{"formula": "Mn2Bi3", "case": "(0001)-oriented film, approx. thickness 9 Å, Cr instead of the outermost Mn", "xc": "hybrid DFT (HSE06)", "magnetic moment per atom [μB/atom]": 1.5}
{"formula": "rhombohedral SrNiAl2(11-20) surface", "sg": "R3m, rhombohedral", "case": "6.3 Å thick", "xc": "vdW-DF3-opt1", "remark": "doubtful: it includes the strain energy of another functional's geometry", "E_surf [J m⁻²]": 1.1}
{"formula": "EuCuSb", "sg": "P63/mmc", "case": "neutral Cu-on-Sb antisite, 24-atom cell", "xc": "HSE12", "remark": "doubtful", "density of states within about 0.4 eV of the Fermi energy [states/eV per atom]": 0.133}
{"formula": "cubic Ra2PbTeO6(110) surface", "sg": "Fm-3m, cubic", "case": "12.3 Å thick", "xc": "hybrid DFT (HSE06)", "calculated E_g [eV]": 3.0}
{"formula": "1T-NbS2", "case": "Br_S center, site fraction 1/18", "xc": "r2SCAN+D3(BJ)", "density of states within about 0.4 eV of the Fermi energy [states/eV per atom]": 0.408}
{"formula": "tetragonal PtGaSi(100) surface", "sg": "P4/nmm, tetragonal", "case": "10.2 Å thick", "xc": "HISS", "calculated E_g [eV]": 0.0}
{"formula": "monoclinic Ba4Ag2N(010) surface", "sg": "P21/m, monoclinic", "case": "11.5 Å thick", "xc": "DFT (r2SCAN)", "remark": "doubtful: the cells may differ in a second way, such as a distortion that only some of them made, so their differences needn't come from the stated change", "density of states within about 0.2 eV of the Fermi energy [states/eV per atom]": 0.840}
{"formula": "orthorhombic Pt2Al", "sg": "Pnma, orthorhombic", "case": "Sn_Al center, site fraction 1/8", "xc": "DFT (PBEsol)", "density of states within about 0.4 eV of the Fermi energy [states/eV per atom]": 0.358}